Computed values

According to optB88-vdW//rev-vdW-DF2, the reaction PtF6* → PtF5* + F* on Si-terminated PtSi(011) (axes b < a < c) precovered with 17.7 Pt per nm² (1.58 nm² cell) (remark: the same calculation in rev-vdW-DF2 missed its lab check on clean surfaces' barriers) has an activation barrier relative to the adsorbed reactant of 0.80 eV, a transition-state energy referenced to the vapour-phase reactant of -3.24 eV and a ΔEa,app (covered − clean), with gas-phase reference states of 3.37 eV.
At the r2SCAN+rVV10//rev-vdW-DF2 level, scission of surface-bound Zn(C₂H₅)₂ into surface-bound Zn(C₂H₅) and C₂H₅ on Ru(0001) predosed with F to 11.8 atoms/nm² (1.02 nm² cell) (remark: the same calculation in rev-vdW-DF2 missed its lab check on clean surfaces' barriers; only an estimate, as no saddle converged; a reactant or product has no intact minimum) shows a transition-state energy referenced to the vapour-phase reactant of -2.30 eV.
At the DD-r2SCAN level, a Tc-for-Ga substitution in zinc-blende GaAs (net spin 1 μB at charge +1 and 0 μB at charge 0) shows a (1+/0) level relative to the valence band maximum of 0.19 eV and a (1+/0) level's depth below the conduction band minimum of 1.15 eV.
According to ωB97M-V/SMD//B3LYP-D4, the first intermediate in the aqueous cleavage of the Ge-Ge bond of GeH2-Ge on an edge of a ten-atom cage cut from germanium and capped with H, as on a (100) face (a cluster model of germanium) by water (3 further explicit waters, in pure water, direct path with no adduct; at this point: with the bond broken and a new group on the center) has an IAO charge on the central Ge atom of 0.68 e, a leaving-germanium IAO charge of -0.38 e and a Wiberg bond order of the new Ge–O bond of 0.69.